DFT results

[r2SCAN+rVV10 with HSE06 band edges] RbF(100) deposited on CaS(100): barrier height for holes going from the film to the substrate = -4.61 eV, barrier height for electrons going from the substrate to the film = -0.265 eV
[r2SCAN+rVV10 with HSE06 band edges] SnF4(001) deposited on SiGe(110): barrier height for holes going from the film to the substrate = -5.07 eV, barrier height for electrons going from the substrate to the film = -0.537 eV
[r2SCAN+rVV10 with HSE06 band edges] HgF2(111) deposited on GaAs(111)B, coincidence cell 2: barrier height for holes going from the film to the substrate = -2.55 eV, barrier height for electrons going from the substrate to the film = -1.37 eV
[r2SCAN+rVV10 with HSE06 band edges] BaCu2Se2(001) deposited on YF3(010): barrier height for holes going from the film to the substrate = 6.98 eV, barrier height for electrons going from the substrate to the film = -1.64 eV
[r2SCAN+rVV10 with HSE06 band edges] Li3Sb(110) deposited on GaAs(110): barrier height for holes going from the film to the substrate = 0.195 eV, barrier height for electrons going from the substrate to the film = -0.0824 eV
[r2SCAN+rVV10 with HSE06 band edges] Bi4Si3O12(100) deposited on BaNiF6(10-10): barrier height for holes going from the film to the substrate = 2.99 eV, barrier height for electrons going from the substrate to the film = 3.85 eV
[r2SCAN+rVV10 with HSE06 band edges] PbZrO3(100) deposited on IrP3(110): barrier height for holes going from the film to the substrate = -2.16 eV, barrier height for electrons going from the substrate to the film = 0.679 eV
[r2SCAN+rVV10 with HSE06 band edges] WSe2(0001) deposited on KAs(010): barrier height for holes going from the film to the substrate = -0.998 eV, barrier height for electrons going from the substrate to the film = -0.928 eV
[r2SCAN+rVV10 with HSE06 band edges] TmN(100) deposited on Ge(111) (remark: 4f levels left out): barrier height for holes going from the film to the substrate = -0.716 eV, barrier height for electrons going from the substrate to the film = -0.452 eV
[r2SCAN+rVV10 with HSE06 band edges] PrOI(001) deposited on Si(100), coincidence cell 2 (remark: 4f levels left out): barrier height for holes going from the film to the substrate = -1.94 eV, barrier height for electrons going from the substrate to the film = 1.27 eV
[r2SCAN+rVV10 with HSE06 band edges] Amm2 BaTiO3(100) on Pm-3m SrZrO3(100): barrier height for holes going from the film to the substrate = 0.0139 eV, barrier height for electrons going from the substrate to the film = -1.32 eV
[r2SCAN+rVV10 with HSE06 band edges] PbCl2(100) deposited on BaSnO3(100): barrier height for holes going from the film to the substrate = 0.629 eV, barrier height for electrons going from the substrate to the film = 2.30 eV